Task: estimate the DFT (r2SCAN) result for Fe4Ni15Sn (P4/m).
Answer: ρ_calc 9.05 g/cm3, energy relative to competing phases 15 meV atom⁻¹, E_coh per atom 4.70 eV per atom and N(EF) 0.56 per eV per atom

Q: What does DFT (r2SCAN) give for antiperovskite MgCo3C (Pm-3m)?
A: The ρ_calc is 6.62 g/cm3, the energy relative to competing phases is 53 meV atom⁻¹, the E_coh per atom is 4.65 eV per atom and the N(EF) is 0.38 per eV per atom.

Q: What does DFT (r2SCAN) give for La3Ti2N6 (I4/mmm)?
A: The ρ_calc is 6.19 g/cm3, the energy relative to competing phases is -62 meV atom⁻¹, the E_coh per atom is 6.17 eV per atom and the N(EF) is 0.24 per eV per atom.

Task: estimate the DFT (r2SCAN) result for Ta7Mo5 (P4/mmm).
Answer: ρ_calc 14.33 g/cm3, energy relative to competing phases 4 meV atom⁻¹, E_coh per atom 7.16 eV per atom and N(EF) 0.84 per eV per atom

Q: What does r²SCAN+rVV10 give for BaCaBi3 (Pnna)?
A: The ρ_calc is 7.66 g/cm3, the energy relative to competing phases is 12 meV atom⁻¹, the E_coh per atom is 3.26 eV per atom and the N(EF) is 0.24 per eV per atom.

Q: What does DFT (r2SCAN) give for scheelite-type ScVO4?
A: The ρ_calc is 4.25 g/cm3, the energy relative to competing phases is 24 meV atom⁻¹ and the E_coh per atom is 6.46 eV per atom.
When ScVO4 (I41/amd) is measured, the density is 3600 kg/m³, or 3.6 g/cm³.

Q: What does DFT (r2SCAN) give for LaGaTeO6 (P-31c)?
A: The ρ_calc is 5.96 g/cm3, the energy relative to competing phases is -32 meV atom⁻¹ and the E_coh per atom is 5.14 eV per atom.

Q: What does DFT (r2SCAN) give for TbCuGe (P63mc)?
A: The ρ_calc is 8.55 g/cm3, the energy relative to competing phases is -60 meV atom⁻¹ and the N(EF) is 0.22 per eV per atom.

Task: estimate the DFT (r2SCAN) result for Cu3GaS4 (I-42m).
Answer: ρ_calc 4.50 g/cm3, energy relative to competing phases 0 meV atom⁻¹, E_coh per atom 3.80 eV per atom and N(EF) 0.73 per eV per atom

Q: What does DFT (r2SCAN) give for ScBO3 (C2/c)?
A: The ρ_calc is 3.64 g/cm3, the energy relative to competing phases is 24 meV atom⁻¹ and the E_coh per atom is 7.00 eV per atom.
As measured, ScBO3 (calcite type, R-3c) has a density of 3.45 g/cm³.

Task: estimate the r²SCAN+rVV10 result for BaSi2-type SrGe2.
Answer: ρ_calc 4.85 g/cm3, energy relative to competing phases 24 meV atom⁻¹ and E_coh per atom 3.93 eV per atom

Task: estimate the r²SCAN+rVV10 result for Sr3Zn2Sb4 (C2/m).
Answer: ρ_calc 5.49 g/cm3, energy relative to competing phases 10 meV atom⁻¹, E_coh per atom 3.13 eV per atom and N(EF) 0.10 per eV per atom

Q: What does r²SCAN+rVV10 give for AgAl3P2Te2 (P-4m2)?
A: The ρ_calc is 4.21 g/cm3, the energy relative to competing phases is 56 meV atom⁻¹ and the E_coh per atom is 3.82 eV per atom.

Q: What does DFT (r2SCAN) give for diamond cubic Si (Fd-3m)?
A: The ρ_calc is 2.31 g/cm3, the energy relative to competing phases is 0 meV atom⁻¹ and the E_coh per atom is 4.67 eV per atom.
In the lab, Si (Fd-3m) shows a density of 2.33 g/cm³ (cubic, 298 K) and a cohesive energy of 4.64 eV per atom (at 0 K).

Q: What does DFT (r2SCAN) give for Gd2W2O9 (P21/c)?
A: The ρ_calc is 8.51 g/cm3, the energy relative to competing phases is -3 meV atom⁻¹ and the E_coh per atom is 6.79 eV per atom.

Task: estimate the r²SCAN+rVV10 result for FeIrO4 (I41md).
Answer: ρ_calc 8.45 g/cm3, energy relative to competing phases 13 meV atom⁻¹ and E_coh per atom 5.21 eV per atom

Q: What does r²SCAN+rVV10 give for CuSn2Sb3 (I-4m2)?
A: The ρ_calc is 5.84 g/cm3, the energy relative to competing phases is 98 meV atom⁻¹, the E_coh per atom is 3.15 eV per atom and the N(EF) is 0.12 per eV per atom.

Task: estimate the r²SCAN+rVV10 result for enargite-type Cu3PSe4.
Answer: ρ_calc 5.55 g/cm3, energy relative to competing phases -20 meV atom⁻¹ and E_coh per atom 3.54 eV per atom

Task: estimate the r²SCAN+rVV10 result for CaHgO2 (R-3m).
Answer: ρ_calc 6.68 g/cm3, energy relative to competing phases -90 meV atom⁻¹ and E_coh per atom 4.12 eV per atom

Task: estimate the r²SCAN+rVV10 result for K3GaTe3 (P21/c).
Answer: ρ_calc 3.67 g/cm3, energy relative to competing phases 5 meV atom⁻¹ and E_coh per atom 2.94 eV per atom

Q: What does DFT (r2SCAN) give for Sc5Ga2Te2 (Cmce)?
A: The ρ_calc is 5.14 g/cm3, the E_coh per atom is 4.36 eV per atom and the N(EF) is 0.422 per eV per atom.

Task: estimate the DFT (r2SCAN) result for Ga3AlP4 (I-42m).
Answer: ρ_calc 3.68 g/cm3, energy relative to competing phases 3 meV atom⁻¹ and E_coh per atom 3.79 eV per atom

Q: What does DFT (r2SCAN) give for NbIrSi (Pnma)?
A: The ρ_calc is 11.72 g/cm3, the energy relative to competing phases is -209 meV atom⁻¹, the E_coh per atom is 7.01 eV per atom and the N(EF) is 0.19 per eV per atom.

Q: What does DFT (r2SCAN) give for AlSb?
A: The ρ_calc is 4.19 g/cm3, the energy relative to competing phases is -266 meV atom⁻¹ and the E_coh per atom is 3.33 eV per atom.
In experiments on it, the density is 4.26 g/cm³ (300 K) and the cohesive energy is 652 kJ/mol (heats of formation).

Task: estimate the r²SCAN+U result for BaFeTeO6 (P312).
Answer: ρ_calc 5.14 g/cm3 and energy relative to competing phases 13 meV atom⁻¹

Q: What does DFT (r2SCAN) give for Fe2Co5Sn (Pbam)?
A: The ρ_calc is 8.85 g/cm3, the energy relative to competing phases is 168 meV atom⁻¹, the E_coh per atom is 4.47 eV per atom and the N(EF) is 0.66 per eV per atom.

Q: What does r²SCAN+rVV10 give for Pt2Bi3Te (P-3m1)?
A: The ρ_calc is 12.00 g/cm3, the energy relative to competing phases is 22 meV atom⁻¹, the E_coh per atom is 4.03 eV per atom and the N(EF) is 0.43 per eV per atom.

Task: estimate the DFT (PBEsol) result for CaAg6Si2 (P4/mmm).
Answer: ρ_calc 7.72 g/cm3, energy relative to competing phases 13 meV atom⁻¹ and N(EF) 0.30 per eV per atom

Q: What does DFT (r2SCAN) give for CsNbN2 (Fd-3m)?
A: The ρ_calc is 4.79 g/cm3, the energy relative to competing phases is 9 meV atom⁻¹ and the E_coh per atom is 5.18 eV per atom.

Q: What does DFT (r2SCAN) give for Ti2TaC3 (C2/c)?
A: The ρ_calc is 8.26 g/cm3, the E_coh per atom is 7.64 eV per atom and the N(EF) is 0.26 per eV per atom.

Q: What does r²SCAN+U+rVV10 give for LiMnI3 (R-3)?
A: The ρ_calc is 4.73 g/cm3 and the energy relative to competing phases is 30 meV atom⁻¹.

Q: What does r²SCAN+U give for Magnéli phase V5O9?
A: The ρ_calc is 4.67 g/cm3, the energy relative to competing phases is 1 meV atom⁻¹ and the N(EF) is 0.12 per eV per atom.